Within r²SCAN+rVV10, AlSe<sub>4</sub>Te [P2/m] is found to have a bare Drude plasma energy of 2.91 eV, a minimum unscreened ħω_p over polarizations of 1.82 eV, a lowest plasmon energy of 18.90 eV, an opaque-surface solar absorptance α<sub>sol</sub> of 64 %, a fraction of daylight transmitted by a 10-nm-thick film of 37 % and a width of the hyperbolic frequency range of 0.00 eV.
Within DFT-r2SCAN, the Ag-Au-Sn compound Ag<sub>3</sub>Au<sub>7</sub>Sn<sub>2</sub> [P2/m] is found to have a bare Drude plasma energy of 6.46 eV, a minimum unscreened ħω_p over polarizations of 6.18 eV, a −ε′/ε″ (633 nm) of 2.0, an opaque-surface solar absorptance α<sub>sol</sub> of 19 %, a fraction of daylight transmitted by a 10-nm-thick film of 37 % and a width of the hyperbolic frequency range of 0.00 eV.
Within DFT-r2SCAN, Ca2NiCuGa [Imm2] is found to have a bare Drude plasma energy of 4.41 eV, a minimum unscreened ħω_p over polarizations of 2.35 eV, a lowest plasmon energy of 11.64 eV, a −ε′/ε″ (633 nm) of 0.33, an opaque-surface solar absorptance α<sub>sol</sub> of 37 % and a fraction of daylight transmitted by a 10-nm-thick film of 32 %.
Within DFT-r2SCAN, the Nb-Ir compound NbIr [P2<sub>1</sub>/m] is found to have a bare Drude plasma energy of 5.62 eV, a minimum unscreened ħω_p over polarizations of 4.05 eV, a lowest plasmon energy of 13.53 eV, an opaque-surface solar absorptance α<sub>sol</sub> of 40 %, a fraction of daylight transmitted by a 10-nm-thick film of 17 % and a width of the hyperbolic frequency range of 0.00 eV.
La<sub>5</sub>NbN<sub>6</sub> (lanthanum niobium nitride) [C2/m] was studied in DFT-r2SCAN, where its bare Drude plasma energy equals 3.59 eV, its minimum unscreened ħω_p over polarizations equals 3.33 eV, its lowest plasmon energy equals 1.46 eV, its width of the transparent region above the plasmon frequency equals 0.24 eV, its opaque-surface solar absorptance α<sub>sol</sub> equals 64 % and its fraction of daylight transmitted by a 10-nm-thick film equals 63 %.
BaCaIn₂Sn₂ [P3̄m1] was studied in DFT-r2SCAN, where its bare Drude plasma energy equals 3.27 eV, its minimum unscreened ħω_p over polarizations equals 3.13 eV, its lowest plasmon energy equals 10.98 eV, its opaque-surface solar absorptance α<sub>sol</sub> equals 54 %, its fraction of daylight transmitted by a 10-nm-thick film equals 27 % and its width of the hyperbolic frequency range equals 0.00 eV.
Within DFT-r2SCAN, the La-Cu-Ga compound La<sub>3</sub>Cu<sub>2</sub>Ga<sub>7</sub> [R-3m] is found to have a bare Drude plasma energy of 3.75 eV, a minimum unscreened ħω_p over polarizations of 3.34 eV, a lowest plasmon energy of 13.26 eV, a −ε′/ε″ (633 nm) of 0.08, an opaque-surface solar absorptance α<sub>sol</sub> of 37 % and a fraction of daylight transmitted by a 10-nm-thick film of 14 %.
Er<sub>2</sub>ReC<sub>2</sub> (erbium rhenium carbide) [Pnma] was studied in DFT-r2SCAN, where its bare Drude plasma energy equals 2.67 eV, its minimum unscreened ħω_p over polarizations equals 2.31 eV, its lowest plasmon energy equals 18.14 eV, its opaque-surface solar absorptance α<sub>sol</sub> equals 54 %, its fraction of daylight transmitted by a 10-nm-thick film equals 32 % and its width of the hyperbolic frequency range equals 0.00 eV.
Ba<sub>2</sub>PtAu<sub>3</sub>Sb<sub>4</sub> (barium platinum gold antimonide) [P-4m2] was studied in r²SCAN+rVV10, where its bare Drude plasma energy equals 3.97 eV, its minimum unscreened ħω_p over polarizations equals 2.45 eV, its lowest plasmon energy equals 11.51 eV, its opaque-surface solar absorptance α<sub>sol</sub> equals 43 %, its fraction of daylight transmitted by a 10-nm-thick film equals 31 % and its width of the hyperbolic frequency range equals 0.00 eV.
Within DFT-r2SCAN, Ba<sub>2</sub>Ga<sub>2</sub>Ge (barium gallium germanide) [C2/m] is found to have a bare Drude plasma energy of 2.36 eV, a minimum unscreened ħω_p over polarizations of 1.57 eV, a lowest plasmon energy of 10.63 eV, an opaque-surface solar absorptance α<sub>sol</sub> of 54 %, a fraction of daylight transmitted by a 10-nm-thick film of 31 % and a width of the hyperbolic frequency range of 0.00 eV.
Within DFT-r2SCAN, Zr2SnSb3 [P-4m2] is found to have a bare Drude plasma energy of 3.43 eV, a minimum unscreened ħω_p over polarizations of 1.89 eV, a lowest plasmon energy of 16.27 eV, an opaque-surface solar absorptance α<sub>sol</sub> of 48 %, a fraction of daylight transmitted by a 10-nm-thick film of 17 % and a width of the hyperbolic frequency range of 0.00 eV.
Within DFT-r2SCAN, HfAlB4 [Immm] is found to have a bare Drude plasma energy of 5.88 eV, a minimum unscreened ħω_p over polarizations of 4.43 eV, a lowest plasmon energy of 21.10 eV, an opaque-surface solar absorptance α<sub>sol</sub> of 45 %, a fraction of daylight transmitted by a 10-nm-thick film of 25 % and a width of the hyperbolic frequency range of 0.00 eV.